First-principles data

ScMoN$_{3}$ (Ama2) ((100) biaxial strain, ε = +1.5%) was studied in DFT-HSE06, where its longest N bond length in the first coordination shell equals 1.938 Å and its (100) out-of-plane strain equals -1.077 %.